DFT results

gas-phase dissociation SbCl3(OMe2)⁻ (in loosely held pieces) → SbCl2(OMe2) + Cl⁻ / ωB97M-V//ωB97X-D3(BJ) (remark: not checked against measurements) / D(0 K) 1.53 eV
diamond (carbon), complex formed by beryllium at a substitutional site and a vacancy, charge +1, spin 1/2, about Cs symmetry, nucleus: C with 4 C at 1.52 to 1.56 Å, 3.99 Å from the atom with the most spin, mean of 4 alike / r2SCAN on HSE06 geometries (remark: may not be the lowest state of this charge; in a test radical the isotropic part was over 25% off the all-electron value) / isotropic ¹³C hyperfine coupling constant 12.8 MHz / b(¹³C) (where A∥ = a + 2b) 1.94 MHz